HSE06 on r²SCAN geometries predicts that the 12 Zn atoms in amorphous oxide with a metal composition of In:Ga:Zn = 4:1:1 (defect-free, quenched sample 2) (remark: such values missed their lab check; a learned potential made the glass) has an average magnitude of the ⁶⁷Zn quadrupole coupling constant C_Q over all Zn atoms of 30.9 MHz, a ⟨abs(C_Q)⟩ of ⁶⁷Zn over the 6 sites with 4 Zn–O bonds each of 28.5 MHz and a ⟨abs(C_Q)⟩ of ⁶⁷Zn over the 3 sites with 5 Zn–O bonds each of 25.7 MHz.
HSE06 on r²SCAN geometries predicts that Sb dissolved interstitially in amorphous silicon nitride SiN:H with 20% H (mean over cells' lowest sites) (remark: not checked against measurements; the glass is a bond-switching model; the guest binds to a flaw of the glass in some cells) has a trap level Et − Ev (+2/+3) of 1.03 eV, a trap level Et − Ev (+1/+2) of 1.34 eV, a trap level Et − Ev (0/+1) of 2.12 eV and a trap level Et − Ev (−1/0) of 2.63 eV.
HSE06 on r²SCAN geometries gives an O atom (bonded to 2 In and 2 Zn; 3.09 Å from the defect) at interstitial H (charge -1; as H on metal; nearest metals In at 1.8 Å, Zn at 1.9 Å, Ga at 2.7 Å, In at 2.9 Å and In at 3.3 Å) in amorphous oxide with a metal composition of In:Ga:Zn = 3:1:1 (remark: such values missed their lab check; a learned potential made the glass; usually not the lowest form at this charge) a C_Q (e²qQ/h) of ¹⁷O of 3.16 MHz.
r²SCAN-D4//ωB97X-D3(BJ) predicts that F atom loss from gas-phase CF3CF=CH2 to form CH2CFCF2 (parent molecule: 2,3,3,3-tetrafluoropropene) (remark: not checked against measurements) has a BDE(0 K) of 4.76 eV.